{"compound": "interstitial H in amorphous In-W oxide (In:W = 14:1)", "system": "charge +1, as a hydroxyl whose O is bonded to In at 2.24 Å, In at 2.36 Å, In at 2.41 Å, with the next O 1.78 Å from H", "method": "r2SCAN", "remark": "a learned potential made the glass; this method's wavenumbers just missed their lab check", "ν_O-H (harmonic) [cm^-1]": 3469, "oxygen–hydrogen bond length [Å]": 0.980, "Bader charge of H [e]": 0.61}
{"compound": "otherwise clean Si(001)-2×1", "system": "reaction Cl* + H* → HCl(g) (recombinative desorption) at neighbouring atoms of two dimers in one row (Si-Cl and C-H), 2.36 nm² cell", "method": "r²SCAN+rVV10", "remark": "other bonds change too; the surface rearranged as it relaxed", "R(Cl-H) in the transition-state geometry, new bond [Å]": 1.48, "TS bond length of the C–H bond that is cleaved [Å]": 1.49, "TS bond length of the Si–Cl bond that is cleaved [Å]": 4.61, "lower bound on ν‡ (imaginary mode, absolute value) [cm^-1]": 491}
{"compound": "baddeleyite (ZrO2)", "system": "Rh-for-Zr substitution, net spin 3 μB at charge +2 and 2 μB at charge +1", "method": "r2SCAN", "remark": "the same atoms are lower as another defect; the host itself traps this carrier about as well; this method missed its lab check", "E(2+/+) - E_VBM [eV]": 0.06, "E_CBM - E(2+/+) [eV]": 4.10}
{"compound": "CH2N* → CH2* + N* on Co(0001)", "method": "r²SCAN+rVV10//rev-vdW-DF2", "remark": "the same calculation in rev-vdW-DF2 missed its lab check", "activation barrier relative to the adsorbed reactant [eV]": 1.55}
{"compound": "the (40-41) twin boundary in WC-type WC", "method": "r2SCAN", "remark": "a lower structure may exist", "maximum interstitial hole radius (hole center to nearest nucleus) [Å]": 2.04}
{"compound": "HfO2:Si (6.25 cat%) in the monoclinic P21/c phase", "system": "clamped to the polar phase's (111) plane at +1% biaxial strain, in its own lowest orientation, one quasi-random Hf30Si2O64 cell", "method": "PBEsol", "remark": "not checked against measurements; the monoclinic phase is strongly distorted", "one third of the trace of the static dielectric tensor at fixed strain": 27.8, "static relative permittivity perpendicular to the film, strain fixed, long axis ~55° and twofold axis ~55° from the normal, normal in its acute angle": 24.2, "mean high-frequency relative permittivity": 4.87, "lowest principal static dielectric constant at constant strain": 17.4, "middle eigenvalue of the static dielectric tensor at fixed strain": 25.9, "highest principal static k value at fixed strain": 40.0}
{"compound": "the reaction RuH(PF3)4* → RuH(PF3)3* + PF3* on Al-terminated RuAl(100)", "method": "RPBE//rev-vdW-DF2", "activation barrier relative to the adsorbed reactant [eV]": 1.26}
{"compound": "(001)-cut slab of θ-Al2O3 (C2/m) with 6 cationic layers and vacuum on both sides", "system": "indexed on a 11.8 × 2.9 × 5.6 Å cell, 2×1 cell, with 3 H2O taken up on each face per 34 Å² cell", "method": "r²SCAN+rVV10", "remark": "not checked against measurements; some molecules are loosely bound and turn easily; sensitive to the arrangement of H", "mean M–(μ_3-O) bond distance on the face with the higher vacuum energy level [Å]": 1.79, "average Bader charge of 3-fold cation-coordinated oxygen at the higher-vacuum-level surface [e]": -1.66, "mean M–(μ_4-O) bond distance on the face with the higher vacuum energy level [Å]": 1.93, "average Bader charge of 4-fold cation-coordinated oxygen at the higher-vacuum-level surface [e]": -1.68, "mean bond distance of OH attached to 1 cation on the side with the higher vacuum level [Å]": 1.74, "⟨q_Bader⟩ for OH coordinated by 1 cation on the higher-E_vac surface [e]": -0.81}
{"compound": "ZnF2(110)", "system": "reaction Zn* + F* + Hhfac(g) → Zn(hfac)* + HF(g) at a top Zn atom (originally bonded to 5 F), 1.65 nm² cell", "method": "HSE06-D3(BJ)//r²SCAN+rVV10", "remark": "not checked against measurements", "reaction energy for uptake of the ligand [eV]": -0.39}
{"compound": "ordered Hf0.5Zr0.5O2", "space_group": "P21, monoclinic", "system": "Gd-for-Zr substitution, an ordered alloy", "method": "HSE06", "remark": "the host's gap may be too narrow; not checked against measurements; 4f levels left out", "E(+/-) - E_VBM [eV]": 0.80, "E_CBM - E(+/-) [eV]": 4.94}
{"compound": "gaseous OsI4⁺", "system": "doublet, cation of: osmium tetraiodide", "method": "ωB97X-D3(BJ)", "remark": "the ion may have a lower form", "Hirshfeld atomic charge of Os [e]": 0.17, "Hirshfeld charge on each I atom [e]": 0.21, "Hirshfeld ρ_s(Os)": 0.55, "Hirshfeld spin population per I atom": 0.11}
{"compound": "amorphous indium gallium zinc oxide with an atomic ratio of In:Ga:Zn = 4:2:3", "system": "O atom (bonded to 1 In and 2 Zn at 1.89 to 2.04 Å), defect-free, quenched sample 2", "method": "r²SCAN with semicore states", "remark": "such values missed their lab check; a learned potential made the glass", "NQCC C_Q for ¹⁷O [MHz]": 3.91}